film of TaIr3(110) on bismuth oxyselenide (103)
functional: r²SCAN+rVV10 with HSE06 band edges
remark: this method failed a lab check: a barrier's change between two metals on one substrate
n-type Schottky barrier height: -0.193 eV
p-type Schottky barrier height: 1.14 eV

TiSi2 on InAs(110)
functional: r²SCAN with HSE06 band edges
remark: this method failed a lab check: a barrier's change between two contacts on one III–V crystal; this method failed a lab check: a barrier's change between two nitrides or other such compounds on Si or Ge
n-type Schottky barrier height: -0.401 eV
p-type Schottky barrier height: 0.650 eV

film of zirconium tritelluride (10-1) on sodium magnesium fluoride (010)
functional: r²SCAN+rVV10 with HSE06 band edges
remark: this method failed a lab check: a barrier's change between two metals on one substrate
n-type Schottky barrier height: 4.63 eV
p-type Schottky barrier height: 4.98 eV

thulium on a Ga2AsP(001) substrate
functional: r²SCAN with HSE06 band edges
remark: this method failed a lab check: a barrier's change between two contacts on one III–V crystal; this method failed a lab check: a barrier's change between two nitrides or other such compounds on Si or Ge; 4f levels left out
n-type Schottky barrier height: 0.479 eV
p-type Schottky barrier height: 1.33 eV

film of trinickel phosphide (101) on calcium pyrovanadate (001)
functional: r²SCAN+rVV10 with HSE06 band edges
remark: this method failed a lab check: a barrier's change between two metals on one substrate
n-type Schottky barrier height: 0.675 eV
p-type Schottky barrier height: 3.84 eV

film of TmTl(110) on c-BN(110)
functional: r²SCAN+rVV10 with HSE06 band edges
remark: this method failed a lab check: a barrier's change between two metals on one substrate; 4f levels left out
n-type Schottky barrier height: 3.02 eV
p-type Schottky barrier height: 2.77 eV

film of Co2AlSi2(11-20) on magnesium oxide (100), lattice match 2
functional: r²SCAN+rVV10 with HSE06 band edges
remark: this method failed a lab check: a barrier's change between two metals on one substrate
n-type Schottky barrier height: 3.93 eV
p-type Schottky barrier height: 2.76 eV

film of rhodium(111) on barium magnesium fluoride (010)
functional: r²SCAN+rVV10 with HSE06 band edges
remark: this method failed a lab check: a barrier's change between two metals on one substrate
n-type Schottky barrier height: 3.52 eV
p-type Schottky barrier height: 5.94 eV

film of β-W(110) on silicon triboride (010)
functional: r²SCAN+rVV10 with HSE06 band edges
remark: this method failed a lab check: a barrier's change between two metals on one substrate
n-type Schottky barrier height: 0.626 eV
p-type Schottky barrier height: 1.56 eV

film of neodymium monosulfide (100) on Ba2HfS4(001)
functional: r²SCAN+rVV10 with HSE06 band edges
remark: this method failed a lab check: a barrier's change between two metals on one substrate; 4f levels left out
n-type Schottky barrier height: -0.540 eV
p-type Schottky barrier height: 2.16 eV

monolayer MoSi2N4 on Sc(0001)
functional: r²SCAN+rVV10 with HSE06 band edges
remark: this method failed a lab check: a barrier's change between two contacts, against spectra
n-type Schottky barrier height: -0.118 eV
p-type Schottky barrier height: 2.49 eV

film of pentamolybdenum trisilicide (100) on Ca4Sb2O(001)
functional: r²SCAN+rVV10 with HSE06 band edges
remark: this method failed a lab check: a barrier's change between two metals on one substrate
n-type Schottky barrier height: 0.761 eV
p-type Schottky barrier height: 0.603 eV

film of δ-NbN(100) on strontium polonide (100)
functional: r²SCAN+rVV10 with HSE06 band edges
remark: this method failed a lab check: a barrier's change between two metals on one substrate
n-type Schottky barrier height: 0.334 eV
p-type Schottky barrier height: 1.16 eV

P63/mcm Zr5Ge3(10-10) on F-43m YPtSb(110)
functional: r²SCAN+rVV10 with HSE06 band edges
remark: this method failed a lab check: a barrier's change between two metals on one substrate
n-type Schottky barrier height: 0.755 eV
p-type Schottky barrier height: -0.112 eV

film of ditantalum boride (101) on zinc antimonate (100)
functional: r²SCAN+rVV10 with HSE06 band edges
remark: this method failed a lab check: a barrier's change between two metals on one substrate
n-type Schottky barrier height: -0.592 eV
p-type Schottky barrier height: 3.40 eV

film of lanthanum monosulfide (100) on cubic cadmium sulfide (100)
functional: r²SCAN+rVV10 with HSE06 band edges
remark: this method failed a lab check: a barrier's change between two metals on one substrate
n-type Schottky barrier height: 0.772 eV
p-type Schottky barrier height: 1.34 eV

Pm-3m ScRh3(100) on R-3m NaYS2(10-14)
functional: r²SCAN+rVV10 with HSE06 band edges
remark: this method failed a lab check: a barrier's change between two metals on one substrate
n-type Schottky barrier height: 0.387 eV
p-type Schottky barrier height: 2.79 eV

Tl(0001) on Ga2O3(01−12) (corundum structure)
functional: r²SCAN+rVV10 with HSE06 band edges
n-type Schottky barrier height: 0.962 eV

film of chromium aluminum carbide (0001) on hexagonal cadmium sulfide (0001)B, lattice match 2
functional: r²SCAN+rVV10 with HSE06 band edges
remark: this method failed a lab check: a barrier's change between two metals on one substrate
n-type Schottky barrier height: 0.146 eV
p-type Schottky barrier height: 2.05 eV

film of vanadium nitride (100) on barium sulfide (100)
functional: r²SCAN+rVV10 with HSE06 band edges
remark: this method failed a lab check: a barrier's change between two metals on one substrate
n-type Schottky barrier height: 1.05 eV
p-type Schottky barrier height: 2.01 eV

film of Nb5B6(010) on CsAuCl3(001)
functional: r²SCAN+rVV10 with HSE06 band edges
remark: this method failed a lab check: a barrier's change between two metals on one substrate
n-type Schottky barrier height: -0.132 eV
p-type Schottky barrier height: 0.971 eV

film of vanadium aluminum carbide (0001) on silver cobalt oxide (0001)
functional: r²SCAN+rVV10 with HSE06 band edges
remark: this method failed a lab check: a barrier's change between two metals on one substrate
n-type Schottky barrier height: 1.48 eV
p-type Schottky barrier height: 1.31 eV

cobalt disilicide on a silicon(100) substrate
functional: r²SCAN with HSE06 band edges
remark: this method failed a lab check: a barrier's change between two nitrides or other such compounds on Si or Ge
n-type Schottky barrier height: 0.614 eV
p-type Schottky barrier height: 0.505 eV
experimental value: CoSi2 on Si: Schottky barrier for electrons 0.65 eV ((100) face, n-type Si, polycrystalline silicide), Schottky barrier for holes 0.46 eV (film, p-type Si, epitaxial CoSi2)

film of thorium monoselenide (100) on silver indium selenide (101)
functional: r²SCAN+rVV10 with HSE06 band edges
remark: this method failed a lab check: a barrier's change between two metals on one substrate
n-type Schottky barrier height: -0.302 eV
p-type Schottky barrier height: 1.18 eV

ML tungsten disulfide contacted by graphite
functional: r²SCAN+rVV10 with HSE06 band edges
remark: this method failed a lab check: a barrier's change between two contacts, against spectra
n-type Schottky barrier height: 0.718 eV
p-type Schottky barrier height: 1.35 eV

Pnnm PtGe2(010) on Pna21 BeSiN2(100)
functional: r²SCAN+rVV10 with HSE06 band edges
remark: this method failed a lab check: a barrier's change between two metals on one substrate
n-type Schottky barrier height: 3.82 eV
p-type Schottky barrier height: 2.68 eV

film of niobium digermanide (0001) on CuPN2(100)
functional: r²SCAN+rVV10 with HSE06 band edges
remark: this method failed a lab check: a barrier's change between two metals on one substrate
n-type Schottky barrier height: 2.14 eV
p-type Schottky barrier height: 1.15 eV

film of pentamolybdenum trisilicide (110) on Cu2CdSiTe4(110)
functional: r²SCAN+rVV10 with HSE06 band edges
remark: this method failed a lab check: a barrier's change between two metals on one substrate
n-type Schottky barrier height: 0.690 eV
p-type Schottky barrier height: 0.450 eV

film of platinum(110) on lanthanum tantalate (100)
functional: r²SCAN+rVV10 with HSE06 band edges
remark: this method failed a lab check: a barrier's change between two metals on one substrate
n-type Schottky barrier height: 1.42 eV
p-type Schottky barrier height: 3.58 eV

film of tantalum dioxide (100) on aluminum arsenate (0001)
functional: r²SCAN+rVV10 with HSE06 band edges
remark: this method failed a lab check: a barrier's change between two metals on one substrate
n-type Schottky barrier height: 0.379 eV
p-type Schottky barrier height: 5.85 eV

VSi2 on InGaP2(001)
functional: r²SCAN with HSE06 band edges
remark: this method failed a lab check: a barrier's change between two contacts on one III–V crystal; this method failed a lab check: a barrier's change between two nitrides or other such compounds on Si or Ge
n-type Schottky barrier height: 0.704 eV
p-type Schottky barrier height: 1.03 eV

film of platinum(111) on yttrium phosphate (110)
functional: r²SCAN+rVV10 with HSE06 band edges
remark: this method failed a lab check: a barrier's change between two metals on one substrate
n-type Schottky barrier height: 3.92 eV
p-type Schottky barrier height: 3.95 eV